When tetragonal (P42/nmc) ZrO2 with S on 3.12% of the anion sites (variable-cell relaxation to zero stress, Zr32O62S2 supercell) is calculated with DFT-LDA (remark: not checked against measurements; the tetragonal cell is distorted, and is tetragonal only on average), the direction-averaged optical permittivity is 5.76.
We ran DFT (r2SCAN) on an O atom (bonded to 2 Ga and 1 Zn at 1.81 to 1.98 Å) in amorphous GaZnO_x (Ga/Zn = 1/1) (undefected host, quenched structure no. 1) (remark: such values missed their lab check; a learned potential made the glass) and found that its ¹⁷O quadrupolar coupling constant C_Q is 4.86 MHz and its asymmetry parameter η of the electric field gradient tensor is 0.76.